rev-vdW-DF2//r2SCAN+rVV10 predicts that the reaction O-H* + ZrBr4 → O-ZrBr3* + HBr (first ligand exchange) on hydroxylated monoclinic HfO2(-111), with 2.3 terminal OH and 2.3 bridging OH per nm² (1.31 nm² cell) (remark: not checked against measurements; includes a rearrangement of the surface; other bonds change too) has an E$_{ads}$ before reaction (negative = bound) of -2.58 eV.
HSE06 predicts that a Ni$_{i}$ center in silicon carbodiimide nitride (Si$_{2}$CN$_{4}$) (#41) (remark: a lower state may be missing; less sure for a partly filled d or f shell; the host's gap may be too narrow; this method missed its lab check) has a (−1/−2) thermodynamic transition level above the valence band edge of 4.45 eV and a (−1/−2) thermodynamic transition level below the conduction band edge of 1.34 eV.